First-principles data

We ran r2SCAN+rVV10 on MnPbTeO6 [P312, no. 149] (remark: not the ground state) and found that its largest spin moment on one atom is 2.620 μB. We ran rev-vdW-DF2 on the HfNb2Mo8 (100) surface [C2/m, no. 12] (7.8 Å slab) and found that its density of states within about 0.2 eV of the Fermi level is 1.025 states/eV per atom. When Y6Ga2SeS11 [Cm, no. 8] is calculated with DFT (r2SCAN), the energy of formation is -2.0 eV per atom. When a sheet of ZrSHCl [R3m] (2 layers) is calculated with HSE06+D3 (remark: doubtful), the electron affinity is 5.6 eV.